Computed values

crystal; symmetry; system; method; remark; result
Au self-diffusion along the Σ7 (321)[-111] symmetric tilt grain boundary in fcc Au; -; -; r²SCAN; this method missed its lab check; "energy barrier for gold-vacancy migration parallel to [-111] 0.20 eV; energy barrier for gold-vacancy migration parallel to [1-45] 0.37 eV; self-interstitial migration barrier along [-111] (Au) 0.33 eV"
Ru(CO)₃ + I channel of gas-phase RuI(CO)₃ dissociation; -; -; r²SCAN-D4//ωB97X-D3(BJ); not checked against measurements; D_0 2.47 eV
clean Si(001)-(2×1) surface; -; band of the C-H stretch of CH bonded to three Si (one mode per cell) at the reacting site after the step PH3(g) → PH2* + H* (at the two atoms of one dimer (bare Si and bare C)), 2.4 nm² surface cell; GGA-PBEsol; the product may have lower forms; harmonic wavenumber 2948 cm^-1
gas-phase reaction BMe2(vinyl) → BMe2 + vinyl; -; -; a collision-limit estimate on r²SCAN-D4//PBE0-D3(BJ); not checked against measurements; "log10 of the upper-bound first-order rate constant (s⁻¹) in the high-pressure limit at 200 °C -29.1; log10 of the upper-bound first-order rate constant (s⁻¹) in the high-pressure limit at 300 °C -20.5; log10 of the upper-bound first-order rate constant (s⁻¹) in the high-pressure limit at 400 °C -14.6"
nitrogen incorporated in place of oxygen in an amorphous oxide of In, Ga and Zn in the atomic ratio 4:1:1; -; replacing O that was bonded to In at 2.14, 2.18, 2.24 and 2.40 Å, Fermi energy at the conduction band edge, with respect to ½N₂ and ½O₂; r²SCAN; "a learned potential made the glass; not checked against measurements, and a related check on crystals missed; one site in one model"; "defect formation energy, q = +1 5.40 eV; defect formation energy, q = -1 4.44 eV"
gas-phase dissociation Mo(PhEt)(CO)3 → Mo(PhEt)(CO)2 + CO; -; PhEt: ethylbenzene; B2GP-PLYP-D3(BJ)//ωB97X-D3(BJ); not checked against measurements; D_0 2.37 eV
an adlayer of BH on Cu(111); -; 0.9 nm² cell; rev-vdW-DF2; lies above a mixture of thinner and denser layers in rev-vdW-DF2; "average formation energy per adsorbate at a coverage of 4.4 nm⁻², relative to gas-phase BH₃ and H₂ -1.02 eV; average formation energy per adsorbate at a coverage of 8.9 nm⁻², relative to gas-phase BH₃ and H₂ -1.03 eV; average formation energy per adsorbate at a coverage of 13.3 nm⁻², relative to gas-phase BH₃ and H₂ -0.99 eV"
reactant complex of the gas-phase reaction HfCpCl3 + Si(OH)(CH3)(OSiH3)2 → Hf(OSi(CH3)(OSiH3)2)Cl3 + CpH; -; "singlet; second reactant: a molecular model of a silanol beside a methyl; surface modeled: a low-k organosilicate"; ωB97X-D3(BJ); -; "relative entropy at 298 K and 1 bar (vs. separated reactants) -228.4 J/(mol K); q_Hirshfeld (first reactant fragment) -0.07 e"
amorphous phase of In-Ga-Zn-O with 2:1:1 cation stoichiometry; -; "Ga atom (neighbours O at 1.88, 1.89, 1.99 and 2.23 Å; H at 1.64 Å; nearest metal Zn at 2.93 Å; 1.64 Å from the defect) at an O vacancy holding one H (charge -1; as H on metal; the missing O was bonded to 1 In, 1 Ga and 1 Zn; nearest metals In at 2.2 Å, In at 2.6 Å, Ga at 3.3 Å, Zn at 3.6 Å and Ga at 3.8 Å)"; HSE06 ΔSCF on r²SCAN geometries; "not checked against measurements; a learned potential made the glass; it may ionize in a larger cell; metals trap two of the electrons, and in HSE06 such forms are almost never as stable as charge +1; includes a lasting rearrangement of the glass; without the cell's charged background, about 0.2 eV higher per unit of positive charge"; Ga 2p binding energy relative to the average for gallium in the defect-free film -0.51 eV
α-cristobalite SiO₂(101) slab with single (Q3) silanols at a coverage of 4.9 nm⁻²; -; "C atom (in C7H11HfO2; bonded to 3 H and O) of the adsorbed product of the step O-Hf(MeCp)2(OMe)* + H2O → O-Hf(MeCp)(OH)(OMe)* + MeCpH (earlier: Hf(MeCp)2Me(OMe) binds at O-H and loses Me as CH4), at a coverage of 0.61/nm²"; PBEsol ΔSCF on r²SCAN+rVV10 geometries; "not checked against measurements; the product may have lower forms"; core-level C 1s binding-energy shift (relative to C bonded to 3 H and O in gaseous Hf(MeCp)2Me(OMe)) 0.22 eV
a-Al₂O₃ (7.2 OH/nm²); -; "bis(ethylcyclopentadienyl)ruthenium adsorbed on a full inhibitor layer of bis(dimethylamino)dimethylsilane (bound by SiMe2(NMe2)2 + H* → SiC4H12N* + C2H7N; 1.8 per nm²), surface cell area 1.11 nm²"; transition-state theory on r²SCAN+rVV10; "not checked against measurements; one patch of a glass that a learned potential made; the slab has a lower form; with estimated vibrations"; "activation energy for molecular desorption from the Arrhenius equation at 250 °C 0.60 eV; log10 of the desorption prefactor of the molecularly adsorbed species in s⁻¹ at 250 °C 18.2; log10(k_des/s⁻¹) for molecular desorption at 150 °C 11.1; log10(k_des/s⁻¹) for molecular desorption at 250 °C 12.5"
CH₃N(CH₃)NH* fragmentation step giving N(CH₃)₂* + NH* on a TiN(100) slab with an N/Ti mixed termination; -; -; harmonic transition-state theory on RPBE//rev-vdW-DF2; -; "log10 kf(200 °C) in s⁻¹ 4.4; log10 kf(300 °C) in s⁻¹ 6.0; log10 kf(400 °C) in s⁻¹ 7.1; log10 of the backward rate constant in site⁻¹ s⁻¹ at 300 °C and unit coverages -3.1"
O⁻ formation from gaseous COCl₂ by electron-induced ion-pair dissociation, leaving CCl₂⁺; -; -; ωB97M-V//ωB97X-D3(BJ); not checked against measurements; 0 K thermochemical threshold energy 14.87 eV
dissociative electron attachment to gas-phase TiCl(NH₂) forming NH₂⁻ and TiCl; -; -; r²SCAN-D4//ωB97X-D3(BJ); not checked against measurements; 0 K thermochemical threshold energy 3.40 eV
Al3Ti; I4/mmm; 0.2 at.% excess Al, D022 structure; PBEsol + transition-state theory with r²SCAN vibrations; "the same calculation in r2SCAN missed its lab check on diffusion in compounds; a lower path may exist"; "activation energy for net-transport (non-tracer) diffusion of whole formula units along the c axis at 300 °C 4.59 eV; log10 of the mass-transport (not tracer) diffusion coefficient of whole formula units in cm²/s at 100 °C along the c axis -62.9; log10 of the mass-transport (not tracer) diffusion coefficient of whole formula units in cm²/s at 300 °C along the c axis -41.3; log10 of the mass-transport (not tracer) diffusion coefficient of whole formula units in cm²/s at 400 °C along the c axis -35.3"
a single Ag adatom on Al(111); -; -; r²SCAN+rVV10; this method missed its lab check on barriers; hopping diffusion barrier E_hop along the lowest-barrier direction 0.076 eV
LuMo₆S₈; R-3, #148; structure optimized with r2SCAN; r²SCAN + SOC; -; ⟨vF⟩ 2.06 ×10⁵ m/s
amorphous In-Ga-Zn oxide (In:Ga:Zn = 5:1:6); -; O atom (bonded to 1 In, 2 Ga and 1 Zn at 1.90 to 2.19 Å), defect-free, quenched sample 1; HSE06 on r²SCAN geometries; "such values missed their lab check; a learned potential made the glass"; ¹⁷O NMR quadrupolar coupling parameter C_Q 2.80 MHz
adsorbed ScI₂ on Sc–Si-terminated ScSi(010) (lattice constants ordered c < a < b); -; -; rev-vdW-DF2; -; "sum of net atomic Bader charges over the adsorbate -0.37 e; ΔΦ_ads at an area of 1.16 nm² per adsorbate 0.72 eV; ω_max of the adsorbate (harmonic) 244 cm^-1"
Mo; Im-3m, #229; N interstitial at the 1/2⟨111⟩ 71° mixed dislocation, dislocation with b = 1/2⟨111⟩ lying along ⟨111⟩ in the (110) slip plane, defect–image distance 8.1 Å along the line; r²SCAN on PBEsol geometries; this method missed its lab check in other metals; Eb to the dislocation, positive if attractive 1.55 eV
InGaZnO₄ with an amorphous structure; -; "O atom (bonded to 4 In; 3.72 Å from the defect) at an O vacancy holding two H (charge 0; as two H on metals; the missing O was bonded to 3 In and 1 Zn; nearest metals In at 2.1 Å, In at 2.3 Å, Zn at 2.3 Å, In at 2.4 Å and Zn at 2.9 Å)"; r²SCAN; "such values missed their lab check; a learned potential made the glass; includes a lasting rearrangement of the glass"; "¹⁷O NMR quadrupolar coupling parameter C_Q -1.25 MHz; EFG asymmetry parameter η 0.03"
Ru(0001), with a quarter layer of O in hcp hollows (2×2); -; reaction Pt(MeCp)Me3 → C9H15Pt* + H* (dissociative adsorption), 1.01 nm² cell; rev-vdW-DF2//r²SCAN+rVV10; not checked against measurements; "precursor-state adsorption energy before reaction (negative = bound) -1.00 eV; E(product) − E(separated reactants) -0.20 eV; reaction energy for the lowest-energy site found, from separated reactants to product -0.55 eV"
dissociative electron ionisation of an isolated RhH(CO) molecule giving neutral Rh(CO), H⁺ and 2 outgoing electrons; -; -; PBE0-D3(BJ)//ωB97X-D3(BJ); not checked against measurements; 0 K thermochemical threshold energy 16.34 eV
short-circuited thin-film capacitor of (001)-oriented P4mm PbTiO₃ contacted by the SrO planes of two SrVO₃(001) electrodes; -; thickness 17 cation planes, terminated by TiO₂, SrVO₃ in the cubic perovskite structure strained to match the ferroelectric, abrupt junctions, single-domain state; PBEsol on r²SCAN+rVV10 geometries; "not checked against measurements; sensitive to spin; carriers spilled into the film in r2SCAN+rVV10, so barriers and fields reflect a pinned band edge, not the interface"; out-of-plane E-field in the film (negative if depolarizing) -3.6 MV/cm
amorphous phase of In-Ga-Zn-O with 3:2:1 cation stoichiometry; -; "O atom (bonded to 1 In, 1 Ga and 1 Zn; 2.55 Å from the defect) at an O vacancy holding two H (charge 0; as two H on metals; the missing O was bonded to 2 In and 1 Zn; nearest metals In at 2.0 Å, Zn at 2.3 Å, In at 2.4 Å, Ga at 2.8 Å and Ga at 3.4 Å)"; LAK on r²SCAN geometries; "such values missed their lab check; a learned potential made the glass"; ¹⁷O NMR quadrupolar coupling parameter C_Q 5.17 MHz
gas-phase dissociative ionization e⁻ + MoCl2(NCMe) → MoCl(NCMe) + Cl⁺ + 2 e⁻; -; NCMe: acetonitrile; B2GP-PLYP-D3(BJ)//ωB97X-D3(BJ); "not checked against measurements; a ground state's spin is unsure"; 0 K thermochemical threshold energy 17.25 eV
PtSi; Pnma, #62; freestanding [010]-oriented nanowire, 0.46 nm in diameter,, Pt₂Si₂ per period, 4 atoms in total; PBEsol on rescaled r²SCAN geometries; "the relaxation wasn't fully converged; functionals differ widely on its moments; its moments gain little, and may vanish with more k-points; another spin state competes"; max. site magnetic moment 0.00 μ_B
bixbyite In₂O₃; -; In-site Ca (Ca(In)), charge +1, spin 1, on the In site with 6 O at a mean 2.18 Å, about Ci symmetry, nucleus: Ca with 6 O at 2.28 to 2.37 Å, part of the defect, 2.37 Å from the atom with the most spin; PBEsol on HSE06 geometries; "a lower, rearranged state exists; the isotropic part lacks core polarization"; "isotropic ⁴³Ca hyperfine coupling a 1.76 MHz; axial ⁴³Ca hyperfine coupling b (A∥ = a + 2b) -0.16 MHz"
gaseous GeI2; -; name: diiodogermylene; ωB97M-V//ωB97X-D3(BJ); -; "proportion of I 5p character in the vertically ionised molecular orbital 66 %; proportion of Ge 4p character in the vertically ionised molecular orbital 17 %; proportion of Ge 4s character in the vertically ionised molecular orbital 15 %; RMS radius of the vertically ionized orbital 2.4 angstrom"
β-Si₃N₄; P6₃/m, #176; Si-site Sb (Sb(Si)), N↑ − N↓ equivalent to 0 μB at q = +1 and 1 μB at q = 0; HISS; "one charge is never the lowest (negative U); such barriers missed their lab check, and real ones can be far lower"; "ΔEb for hole capture, q = 0 (classical, from potential energy curves along the configuration coordinate) 1.71 eV; Marcus-theory energy barrier to hole capture, initial charge 0 1.30 eV"
H interstitial in 10:1:1 (In:Ga:Zn) amorphous In-Ga-Zn oxide; -; sample #3, 177 atoms; DD-PBE0; "a learned potential made the glass; not checked against measurements"; "thermodynamic transition level (+1/-1) below EC (most favorable site per charge state, only hydride configurations at q = -1) -0.95 eV; defect level +1/-1 below EC (positive = below the CBM), with each charge state at its minimum-energy site -0.87 eV"
subsurface B interstitial at the Al-terminated Al₃Ta(110) surface; -; areal boron concentration 1.4 nm⁻², lowest-energy configuration with the atom in the first 2.15 Å below the surface; rev-vdW-DF2; -; "largest host-lattice atomic displacement u_max 0.41 angstrom; host-lattice strain energy 0.69 eV"